- MgCuAl (space group I4mm, #107): rev-vdW-DF2 formation energy -0.1 eV/atom
- TiSiC₂ (space group P6₃mc, #186): MS-PBEl formation energy -0.1 eV/atom
- SrMg₅ (space group P6/mmm, #191): PBEsol formation energy 0.0 eV/atom
- Hf3InN4 (space group Pm-3m): r²SCAN+SOC formation energy -1.3 eV/atom
- HfRuIrAl (space group F4̄3m, #216): PBEsol formation energy -0.9 eV/atom
- MoCo₈ (space group I4/mmm, #139): PBEsol formation energy 0.0 eV/atom
- MoRu (space group P21/m): SCAN (remark: doubtful: it includes the strain energy of another functional's geometry) formation energy 0.2 eV/atom
- MgHgZnSe₃ (space group Cm, #8): r2SCAN formation energy -0.8 eV/atom
- Mg₂AgHg₃ (space group R3̄m, #166): PET-MAD-S 1.6 (machine-learned potential) formation energy 0.0 eV/atom
- SbSBr (space group P3m1, #156): LDA (remark: doubtful: it includes the strain energy of another functional's geometry) formation energy -0.6 eV/atom
- BeZn3S4 (space group P-43m): PBEsol formation energy -0.9 eV/atom
- HfRuIrTl (space group F-43m): r2SCAN formation energy -0.4 eV/atom
- Tl2AlH5 (space group P4/mmm): SCAN formation energy 0.2 eV/atom
- RbKCl₂ (space group Fm3̄m, #225): RPA@r²SCAN formation energy -2.2 eV/atom
- WSe₃ (space group Im3̄, #204): PET-OMAD-S (machine-learned potential) formation energy -0.2 eV/atom
- ZrAl₂Si (space group Cmcm, #63): SCAN formation energy -0.5 eV/atom
- MoWO₃ (space group R3c, #161): vdW-DF2 (remark: doubtful: it includes the strain energy of another functional's geometry) formation energy -1.9 eV/atom
- CaCdGe (space group P4/nmm, #129): HSE06 formation energy -0.5 eV/atom
- TiIrCu₂ (space group P4/nmm, #129): HSE06 formation energy -0.4 eV/atom
- In₂Ga₃As₃Sb₂ (space group R3m, #160): PBEsol formation energy -0.1 eV/atom
- Cu2HgSiSe4 (space group I-42m): BEEF-vdW formation energy -0.3 eV/atom
- Ca₂ZnO₃ (space group P3̄m1, #164): r2SCAN formation energy -2.6 eV/atom
- ZnNb₂B₆ (space group P6/mmm, #191): r²SCAN+rVV10 formation energy -0.4 eV/atom
- Sn₃S₂Se₄ (space group P3m1, #156): r²SCAN-L (remark: doubtful: it includes the strain energy of another functional's geometry) formation energy -0.4 eV/atom
- Nb₄TaMo₃ (space group P4/mmm, #123): PET-MAD-S 1.6 (machine-learned potential) formation energy -0.1 eV/atom
- Zr₃Pt₂RhZn₃ (space group P6̄2m, #189): PET-OMAD-S (machine-learned potential) formation energy -0.8 eV/atom
- Cs₂Cd₂SnTe₄ (space group C2/m, #12): PET-MAD-S 1.6 (machine-learned potential) formation energy -0.8 eV/atom
- Sr₃InO (space group Pm3̄m, #221): r2SCAN formation energy -1.5 eV/atom
- Ca₃SrTaNbO₉ (space group P3m1, #156): r²SCAN+D3(BJ) formation energy -3.1 eV/atom
- SiP (space group R3̄m, #166): rev-vdW-DF2 formation energy -0.1 eV/atom [lab value: SiP (Cmc21): formation enthalpy = -61.9 kJ/mol (298 K)]
- LaAg₂ (space group I4/mmm, #139): PET-OMAD-S (machine-learned potential) formation energy -0.3 eV/atom
- MgZnGa (space group F4̄3m, #216): PBEsol formation energy -0.1 eV/atom